compound & space group & system & theory & remark & result \\
\hline
OH-covered monoclinic HfO$_{2}$(-111) (2.3 terminal OH nm⁻², 2.3 bridging OH nm⁻²) & - & band of the O-H stretch of OH bonded to Hf and Zr (one mode per cell) at the reacting site after the step O-H* + ZrCl4 → O-ZrCl3* + HCl, slab model with a cell area of 1.3 nm² & rev-vdW-DF2 & such values missed their lab check in r2SCAN+rVV10; the product may have lower forms & vibrational frequency in the harmonic approximation 3647 1/cm \\
MgO & Fm-3m & Sc on Mg's site next to Sc on Mg's site, in its lowest form at each charge & r2SCAN meta-GGA & not checked against measurements & relaxation volume in charge state +1 with the Fermi level at the valence band maximum 9.9 Å^3; relaxation volume for q = +1, E$_{F}$ at the CBM 19.7 Å^3 \\
Si-rich a-SiN:H with 13 at.% H (Si$_{52}$N$_{56}$H$_{16}$ model) & - & one He atom, at one cell's bottleneck, in a ring of 5 Si and 5 N atoms, centred 1.08 Å from the nearest atom of the undisturbed glass, closest contact He to H 1.72 Å & rev-vdW-DF2 on r2SCAN+rVV10 geometries & not checked against measurements; the glass is a bond-switching model & overall permeation barrier along the optimal minimum-energy path (MEP) through the glass, referenced to the isolated gas species 1.70 eV; overall diffusion barrier along the optimal minimum-energy path (MEP) through the glass, referenced to the lowest-energy site 1.70 eV \\
Zn-site Hf near the a-HfO$_{2}$/a-InGaZn$_{4}$O$_{7}$ interface & - & within a-InGaZn$_{4}$O$_{7}$, 4.1 Å beyond interface 1, first shell of 4 O & HSE06 hybrid DFT & one site in one model; shallow levels aren't counted & equilibrium charge state over the entire bandgap of amorphous InGaZn$_{4}$O$_{7}$ 2 e \\
a-In-Ga-O (cation ratio In:Ga = 1:2) & - & O atom (bonded to 3 Ga; 2.88 Å from the defect) at an O vacancy with one H 4.3 Å away (charge +1; as H on metal; the missing O was bonded to 1 In and 2 Ga; the metals nearest to the vacant site are Ga at 1.9 Å, In at 2.0 Å, Ga at 2.3 Å, In at 2.9 Å and Ga at 3.5 Å) & r2SCAN meta-GGA & not checked against measurements; a learned potential made the glass; without the cell's charged background, about 0.2 eV higher per unit of positive charge; with the core hole its sign may differ & O 1s BE shift (initial state only) vs. mean O BE of the defect-free film 0.34 eV; O 1s binding energy shift in the initial-state approximation, relative to the same atom without the defect 0.09 eV \\
gas-phase dissociation CoCp(CO)(SMe2)⁺ → Co(CO)(SMe2)⁺ + Cp & - & - & ωB97M-V//ωB97X-D3(BJ) & not checked against measurements; the double hybrid and the other functionals disagree & dissociation energy (T = 0 K) 2.91 eV \\
amorphous phase of In-Ga-Zn-O with 1:3:2 cation stoichiometry & - & In atom (bonded to 5 O; 2.54 Å from the defect) at interstitial H (charge +1; as a hydroxyl; nearest metals Ga at 2.4 Å, In at 2.5 Å, In at 2.5 Å, Zn at 2.7 Å and Ga at 2.9 Å) & HSE06 on r2SCAN geometries & such values missed their lab check, which had only other elements; a learned potential made the glass & quadrupole coupling constant C_Q of ¹¹⁵In -262 MHz \\
gaseous Mo(OH)3Cl & - & - & r2SCAN-D4//ωB97X-D3(BJ) & the singlet is spin-contaminated, so the true gap may be twice this & relative energy of the singlet (triplet taken as zero) 45.2 kJ mol⁻¹ \\
wurtzite GaN & P63mc & Al on Ga's site next to Mn on Ga's site, charge 0, spin 2, about Cs symmetry, nucleus: Ga with 4 N at 1.94 to 1.95 Å, 3.2 Å from the atom with the most spin, mean of 2 alike & PBEsol on HSE06 geometries & - & N↑ − N↓ in the atom's Voronoi cell 0.014 electrons \\
4H-SiC & P63mc & Zn on Si's site, on the hexagonal site of Si, net spin 2 μB at charge 0 and 1 μB at charge -1, in a metastable form at charge 0 and -1 & r2SCAN meta-GGA & the spin is unsure & ΔQ in the one-dimensional configuration coordinate diagram (0/-1) 0.75 amu^½ Å; largest shift in atomic position between the relaxed 0 and -1 charge states 0.06 Å \\
homogeneous gas-phase protolytic reaction between TiCl$_{4}$ and HBr producing TiBrCl$_{3}$ and HCl & - & - & transition-state theory with Eckart tunneling on PBE0-D3(BJ)//ωB97X-D3(BJ) & the same calculation in ωB97M-V missed its lab check on rates & log10 k at 100 °C (high-pressure limit, k in cm³ molecule⁻¹ s⁻¹) -18.8; log10 k at 200 °C (high-pressure limit, k in cm³ molecule⁻¹ s⁻¹) -17.4; log10 k at 300 °C (high-pressure limit, k in cm³ molecule⁻¹ s⁻¹) -16.4; log10 k at 400 °C (high-pressure limit, k in cm³ molecule⁻¹ s⁻¹) -15.8 \\
amorphous phase of In-Ga-Zn-O with 1:4:1 cation stoichiometry & - & O atom (bonded to 2 Ga and 2 Zn at 1.83 to 2.14 Å), melt-quench model no. 5, without defects & HSE06 on r2SCAN geometries & such values missed their lab check; a learned potential made the glass & C_Q(¹⁷O) -2.86 MHz \\